tetragonal La$_2$RuPd$_3$Ge$_4$ (001) surface (P$\bar{4}$m2), La-terminated, with Ge beneath and, on the other side, Pd-terminated, with 2 Ge beneath by r2SCAN meta-GGA -> average surface formation energy 1.46 J/m^2, average isotropic surface stress (positive = tensile) 1.0 N/m
Y4Al2O9 (P21/c), Mg on Al's site, site 4e at 0.35 0.68 0.89 by HSE06 hybrid DFT -> E(-/+) - E$_{VBM}$ 1.15 eV, E$_{CBM}$ - E(-/+) 4.89 eV